First-principles data

At the HSE06 hybrid DFT level, ZrCa2O4 in Pbam shows a calculated smallest direct gap of 5.47 eV.
According to r2SCAN meta-GGA, the GaZnMg14 (10-10) surface in P-6m2 has a surface energy σ of 0.7 J/m².
According to r2SCAN+DMFT at 600 K with a fixed double counting, paramagnetic, Mn3MoB4 in Pm has a band gap of the paramagnetic state from DMFT of 0.0 eV, a maximum instantaneous local moment along a single axis (DMFT) of 2.42 μB and a long-time μ_loc (DMFT) of 1.62 μB.
At the the RPA on the rivals' mixture (on r2SCAN's orbitals) level, NiZr2N2 in I4/mmm shows an energy relative to the competing phase assemblage in the random-phase approximation of 18 meV/atom.
At the r2SCAN+rVV10 level, PdSe in P42/m shows a net magnetization of 0.0 μB per atom.
According to r2SCAN meta-GGA, Ga4Eu in I4/mmm has a ρ_calc of 7.09 g/cm^3, an energy above the convex hull of competing phases of -41 meV/atom, an E_coh of 3.21 eV per atom and a D(E_F) of 0.27 per eV per atom.
At the PBEsol+DMFT at 600 K with a fixed double counting level, GaCo4Mn2Ge in R-3m shows a relative DMFT spectral weight of the magnetic ions at the poorer gap edge (taken as 0 for no gap or a gap set by a wide band) of 0.00 % and a DMFT lasting moment m averaged over the Mn sites of 3.37 μB.
At the HSE06 hybrid DFT level, S in P3221 shows a calculated smallest direct gap of 3.12 eV.
According to diffusion Monte Carlo on cohesion (with LDA's fixed nodes), KNaS2O7 in P-1 has a cohesive energy E_coh from diffusion quantum Monte Carlo of 4.25 eV per atom.
At the r2SCAN meta-GGA level, half-Heusler YPdBi in F-43m shows a ρ_calc of 8.99 g/cm^3, an energy above the convex hull of competing phases of -144 meV/atom and an E_coh of 4.55 eV per atom.
At the r2SCAN meta-GGA level, CaOHCl in P63mc shows an enthalpy of formation of -2.4 eV per atom.
At the r2SCAN meta-GGA level, orthorhombic IrSi shows an elastic shear modulus of 95 GPa and a Young modulus of 251 GPa.
According to r2SCAN meta-GGA, MgRb6Br8 in Fm-3m has a ρ_calc of 3.11 g/cm^3, an energy above the convex hull of competing phases of 24 meV/atom and an E_coh of 3.05 eV per atom.
At the r2SCAN meta-GGA level, the AuRuSc2 (331) surface in Fm-3m shows a surface energy σ of 1.6 J/m².
At the r2SCAN+rVV10 level, ZnIn2SnP4 in I-42m shows a ρ_calc of 4.67 g/cm^3, an energy above the convex hull of competing phases of 8 meV/atom and an E_coh of 3.38 eV per atom.
At the r2SCAN+DMFT at 600 K, paramagnetic level, ScTi3N4 in C2/m (double counting: following, bands: r2scan, kelvin: 600) shows a band gap of the paramagnetic state from DMFT of 0.0 eV, a DMFT mass enhancement of 1.18, a Sommerfeld coefficient γ per formula unit from DMFT of 8.5 mJ/(mol K²), a long-time μ_loc (DMFT) of 0.10 μB and an instantaneous on-site magnetic moment m_inst (DMFT) of 1.41 μB.